Calculated properties

At the r2SCAN level, Ni3Rh4 (No. 8) (at 2.5 gigapascals) shows a volume per atom of 12 Å³/atom. At the PBEsol level, AuKSe2Te (No. 15) shows a mean K-site bond distance (CN = 9) of 3.510 Å.